Calculated properties

Within r²SCAN, barium monogermanide (space group I41/amd) is found to have an ε2^inter(0.5 eV) of 14, an ε2^inter(0.75 eV) of 15, an ε2^inter(1 eV) of 7.8, an ε2^inter(1.25 eV) of 5.8, an ε2^inter(1.5 eV) of 8.3 and an ε2^inter(2 eV) of 13.
Within r²SCAN, MnFe2Se4 (space group C2/m) is found to have a theoretical bandgap of 0.00 eV.
LaY2Ni4Al2 (space group C2/m) was studied in r²SCAN, where its C46 equals 4.8 GPa.
Sc8Ni2Ir (space group C2/m) was studied in r²SCAN, where its electric field gradient Vzz at Ni equals -2.72 ×10²¹ V/m², its (Vxx − Vyy)/Vzz at the Ni site equals 0.72, its magnitude of the Ni quadrupole coupling constant equals 10.7 MHz and its highest Ni NQR frequency equals 5.78 MHz.